{"compound": "α-sodium aluminum fluoride", "method": "DFT-HSE06", "calculated direct band gap [eV]": 9.61}
{"compound": "monoclinic Co₂GeP", "space_group": "P2₁/c, No. 14", "system": "(011) facet, ISPIN = 1", "method": "DFT-r2SCAN", "surface energy per unit area [J m⁻²]": 1.81}